Compound; Space group; Case; Theory; Result; lab value
rhombohedral BTO (10-10) surface; R3m, rhombohedral; -; r2SCAN+rVV10; "semilocal electron affinity χ = E_vac − E_C 3.44 eV; semi-local DFT ionization potential (IP) 6.18 eV"; BaTiO3 (phase not stated): electron affinity 3.82 eV (conduction band minimum relative to vacuum)
Fe3Y; P63/mmc, hexagonal; -; r2SCAN meta-GGA; calculated energy band gap 0.00 eV; -
CaZn7Ge8Te8O48; P312; -; r2SCANh; magnetic moment per atom 0.00 μB/atom; -
BiCs2Sb2; Fmmm, orthorhombic; neutral bismuth monovacancy; r2SCAN+rVV10; vacancy-induced change in total magnetic moment 1 μ_B; -
OSc2Zr (130) surface; Cmmm, orthorhombic; -; r2SCAN meta-GGA; specific surface energy 1.54 J m-2; -
Cr2MnSe4; C2/m, monoclinic; -; r2SCAN+rVV10; formation energy per atom -0.88 eV atom⁻¹; -
Ba3O12SrTi4; I4mm, tetragonal; cesium dopant on a barium site; r2SCAN, against HSE06's band edges; "donor energy level below the bottom of the conduction band 3.06 eV; defect acceptor level above the valence band edge 0.26 eV; depth ΔE of the deepest defect level from the closer of E_c and E_v 0.26 eV"; -
RhCuBe2; P4/mmm; -; r2SCAN meta-GGA; "transport spin polarization (negative if minority spins dominate) 0.00 %; lowest plasma frequency ω_p along any direction 5.52 eV; largest plasma energy ħω_p along any direction 7.21 eV; ρλ product 9.4 10⁻¹⁶ Ω m²; resistivity–mean free path product along the most favorable axis 8.1 10⁻¹⁶ Ω m²; ρ × λ (worst-case axis) 13.9 10⁻¹⁶ Ω m²"; -
Ge3PV12; Pmmm, orthorhombic; -; r2SCAN meta-GGA; average volume per atom 13.0 Å³ per atom; -
γ-yttrium pyrosilicate; P21/c, monoclinic; -; HSE06 hybrid DFT; calculated minimum direct band gap 6.80 eV; -
Cu2In2S3Te; C2, monoclinic; -; HSE06 hybrid DFT; calculated energy band gap 1.04 eV; -
CsHf2O12Sb3; R-3c, rhombohedral; -; r2SCAN meta-GGA; average volume per atom 18.2 Å³ per atom; -